DFT results

## gaseous C5F10O, name: perfluoro(3-methyl-2-butanone)
ωB97M-V//ωB97X-D3(BJ) results
ionisation energy (vertical): 11.72 eV
adiabatic IE: 11.16 eV
electron affinity E(optimized neutral) − E(optimized anion): 1.53 eV

## B2H6 adsorbed at the bare TiN(111) surface terminated by Ti atoms, coverage 1.08 per nm², reacted: split into 2 × BH2 (on Ti) and 2 × H (on Ti), 4 B-H bonds opened
rev-vdW-DF2 results
remark: may include a change of the slab's magnetic state
length of the shortest adsorbate-to-surface B-Ti bond: 2.10 Å

## Si3N4 (amorphous, surface F: 4.3 nm⁻², surface NH: 4.3 nm⁻²), etch step (*N)3SiF + F2(g) → (*N)2SiF2 + *NF (F2 breaking the Si-N back bond), fourfold-coordinated Si, initially 1.58 Å from F and 1.73/1.77/1.80 Å from its N neighbors, 1.80 Å bond dissociates, 1.16 nm² simulation cell
r2SCAN+rVV10 results
remark: not checked against measurements; its edge-sharing tetrahedra may be unusually reactive; one patch of a glass that a learned potential made; one site of one small amorphous model; the surface is metastable, as it has a lower form
energy of the product state with respect to the non-interacting reactants: -4.16 eV

## bare W(110), ordered monolayer of the phosphonic acid C18H39O3P (R-PO(OH)2 → RPO3* + H2, R = octadecyl), 4.72 molecules per nm², 1 per cell
rev-vdW-DF2 results
remark: this kind of calculation missed its lab check; such tilts were far too large
inclination of the molecular tails to the surface normal: 34 deg

## Mg-substituted wurtzite ZnO (25% cation-site substitution), cell and ions relaxed to zero stress, one Zn36Mg12O48 SQS cell, single ferroelectric domain
r2SCAN meta-GGA results
remark: not checked against measurements
piezoelectric tensor element e33: 1.35 C m⁻²
piezoelectric tensor element e31: -0.63 C m⁻²
piezoelectric tensor element e15: -0.47 C m⁻²
effective thin-film piezoelectric coefficient e31,f: -1.34 C m⁻²

## silver (Fm-3m, #225), P_{i} defect
DFT (PBEsol) results
remark: not checked against measurements
defect formation energy relative to the lowest-energy P site: 1.46 eV

## InGaZnO4 quenched into the amorphous state at 270 K ps⁻¹, O atom (bonded to 2 In and 1 Ga; 3.61 Å from the defect) at interstitial H (charge -1; as H on metal; nearest metals Zn at 1.7 Å, In at 1.8 Å, Zn at 2.9 Å, Ga at 3.2 Å and In at 3.4 Å)
LAK on r2SCAN geometries results
remark: such values missed their lab check; a learned potential made the glass; usually not the lowest form at this charge; includes a lasting rearrangement of the glass
¹⁷O NMR quadrupolar coupling parameter C_Q: 4.99 MHz

## the gas-phase ion-pair formation e⁻ + SiCl2(SMe) → SiCl2⁺ + SMe⁻ + e⁻
PBE0-D3(BJ)//ωB97X-D3(BJ) results
remark: not checked against measurements
0 K thermochemical threshold energy: 9.84 eV

## corundum-type gallium(III) oxide, Y_{Ga} defect, using elemental reference phases for the atomic chemical potentials
r2SCAN with HSE06 band edges results
remark: not checked against measurements
formation energy with the Fermi level at midgap: -3.11 eV
thermodynamically stable charge state at EF = E_VBM + Eg/2: 0.00 e

## first transition state in the aqueous cleavage of the Si-Si bond of Si(OH)3-SiH3 (a cluster model of silicon) by H3PO4, 3 further explicit waters, etchant at 1 mol/L, associative path; at this point: Si-O forms
ωB97M-V/SMD//B3LYP-D4 results
remark: the vibrations don't confirm a saddle
Wiberg bond index (WBI) for the Si-Si bond to the departing group: 0.89
IAO net charge q(Si) of the central atom: 1.52 e
partial charge on the leaving silicon from intrinsic atomic orbital analysis: 0.30 e
Wiberg bond index of the forming Si–O bond: 0.31

## bare Ru(0001), C atom (bonded to 2 H, C and Al, and to Ru of the surface; one of 2 alike) of intact adsorbed AlEt3, coverage 0.99 per nm²
r2SCAN ΔSCF on r2SCAN+rVV10 geometries results
remark: its lab check passed, but had no case like this; partly dissociated, with a bond stretched by over 18%
C 1s core-level binding energy relative to EF (calibrated against one experimental peak): 284.00 eV

## amorphous Al2O3 with 7.2 OH per nm², surface O atom (bonded to H and 2 Al; donating an H bond to O; 2.5 Å below the adsorbate-free surface's top heavy atom) beside reacted MeSO3H (split into CH3O3S (on Al) and H (on O)), coverage 0.90 per nm²
PBEsol ΔSCF on r2SCAN+rVV10 geometries results
remark: its lab check passed, but had no case like this; one small patch, and a learned potential made the glass; the surface is metastable, as it has a lower form; other products may be lower
O 1s BE (vs. E_vac of the adsorbate-free surface, one-point calibration to experiment): 538.02 eV
O 1s relative binding energy (substrate line set to zero): 1.97 eV

## α-In2Se3 homobilayer (both tetrahedrally coordinated sides at the outer surfaces) switching from AbBcA BaCcB to AbBcA CbAaC by interlayer sliding, out-of-plane pressure of 1 GPa, stacking labeled bottom to top, anions in uppercase
rev-vdW-DF2 results
remark: the same calculation in r2SCAN+rVV10 missed its lab check; a layer's own planes slip at some shifts, so it may keep its form only by symmetry; sensitive to the choice of valence shells
width of a shear domain wall in the Frenkel–Kontorova model: 2.61 nm

## Ti on Mo's site beside O on S's site in free-standing monolayer 2H-MoS2
r2SCAN+rVV10 results
remark: not checked against measurements
formation energy when neutral (from hcp Ti, O2 gas, bcc Mo and α-S): -2.01 eV

## gas-phase reaction RuCp2 → Ru(cyclo[CCHCHCHCH])Cp + H
ωB97M-V//PBE0-D3(BJ) results
remark: not checked against measurements
ΔH_298K of reaction: 489.8 kJ mol⁻¹

## gaseous Mo(OMe)4, name: tetramethoxomolybdenum
ωB97M-V//ωB97X-D3(BJ) results
remark: a ground state's spin is unsure
molybdenum 4d content of the orbital vacated by vertical electron removal: 75 %
molybdenum 5s content of the orbital vacated by vertical electron removal: 14 %
oxygen 2p content of the orbital vacated by vertical electron removal: 7 %
√⟨r²⟩ of the orbital emptied upon vertical ionization: 1.4 Å

## gas-phase proton-transfer reaction NbI5 + N2H4 → Nb(NH2NH)I4 + HI
PW6B95-D3(BJ)//ωB97X-D3(BJ) results
remark: the same calculation in ωB97M-V missed its lab check on transition metals' reaction enthalpies
298 K reaction enthalpy: -43.1 kJ mol⁻¹

## α-quartz silica (P3_221, #154), O_{i}–Hf_{Si}, spin-1/2 center with charge -1 and roughly C1 symmetry
r2SCAN on HSE06 geometries results
net spin magnetization summed over all Hf sites: -0.02 electrons
net spin magnetization summed over all O sites: 1.03 electrons
net spin magnetization summed over all Si sites: -0.01 electrons

## reaction Ta((CH3)3CN)(N(CH3)2)2(NH2)* → Ta((CH3)3CN)(HN(CH3)2)(N(CH3)2)(NH)* on N-terminated ε-TaN(10-11)
harmonic transition-state theory on r2SCAN+rVV10//rev-vdW-DF2 results
remark: the same calculation in rev-vdW-DF2 missed its lab check on barriers
log10 of the forward rate constant in s⁻¹ at 200 °C: 5.6
log10 of the forward rate constant in s⁻¹ at 300 °C: 7.1
log10 of the forward rate constant in s⁻¹ at 400 °C: 8.2
log₁₀ of the backward rate constant kb (s⁻¹) at 300 °C: 3.1

## gaseous bis(1-dimethylamino-2-methyl-2-propoxo)germanium (Ge(dmamp)2), N atom (bonded to 3 C), one molecule in free space
PBEsol ΔSCF on r2SCAN+rVV10 geometries results
N 1s ionization potential (IP, relative to vacuum, aligned to one experimental line): 404.76 eV
XPS chemical shift of N 1s vs. N bonded to 3 H in NH3(g): -0.76 eV

## aqueous cleavage of the Sn-O bond of Sn(CH3)(OH)2-OSn(OH)2CH3 (a cluster model of a tin-oxo resist) by two HF, via initial addition of the incoming ligand to the metal, 1 M etchant as a preformed complex, 3 added explicit waters
LC-ωPBE-D3(BJ)/SMD//B3LYP-D4 results
remark: this method missed its lab check; includes the metal's uptake of water; the metal may hold too few waters; forms with a further bridge, which can be much lower, were left out
Gibbs energy of the fourth intermediate relative to the separated reactants (with the bond whole and a new group other than water on the metal, 25 °C): -58.3 kJ/mol
free energy of TS5 (Sn-O bond breaking) at 25 °C with respect to the separated reactants: -33.2 kJ mol⁻¹
G(product complex) − G(separated reactants) at 25 °C: -46.1 kJ mol⁻¹

## Si (Fd-3m), interstitial N at the Lomer edge dislocation, Burgers vector 1/2⟨110⟩, line along ⟨110⟩, glide plane (001), core structure: 5/7 ring, one defect per 15.4 Å of line
dielectric-dependent r2SCAN hybrid on r2SCAN geometries results
remark: the same calculation in r2SCAN missed its lab check; the crystal between the cell's cores is strongly sheared
Eb to the dislocation (Eb > 0 attractive), EF at midgap, q_core = -1, q_bulk = 0: 1.88 eV

## cubic yttria, N_{O} defect, charge +3, spin 1, about C1 symmetry, nucleus: Y with 5 O at 2.15 to 2.30 Å and 1 N at 2.72 Å, 2.72 Å from the atom with the most spin
r2SCAN on HSE06 geometries results
remark: this charge is never the stable one
integrated spin magnetization in the atom's Voronoi volume: 0.009 electrons

## amorphous-phase In2O3, O atom (bonded to 4 In; 3.35 Å from the defect) at an O vacancy (charge 0; the missing O was bonded to 3 In; nearest metals In at 1.7 Å, In at 2.0 Å, In at 2.6 Å, In at 3.8 Å and In at 3.8 Å)
r2SCAN meta-GGA results
remark: such values missed their lab check; a learned potential made the glass; it may ionize in a larger cell; the sign means little, as η is near 1
¹⁷O NMR quadrupolar coupling parameter C_Q: -1.57 MHz
asymmetry parameter of the nuclear quadrupole interaction: 0.91